Simulation summary

Within HSEsol, TiSn₃O₈ in Immm, orthorhombic (-4.5% uniaxial strain along [100], other dimensions held) is found to have a calculated band gap of 3.8 eV.

SnGe₃SSe₃ in Pm, monoclinic (+2.4% uniaxial strain along [010]) was studied in GW (G0W0@PBE), where its calculated band gap equals 1.0 eV.

Within HSE06@PBE, cesium lithium lanthanum chloride in I4/mmm, tetragonal (remark: doubtful: the result may have an error that comes from the set-up or the analysis) is found to have a calculated band gap of 8.3 eV.

Within LDA (VWN), LiInPCl in R3m, rhombohedral (at 2 GPa) is found to have a calculated band gap of 0.6 eV.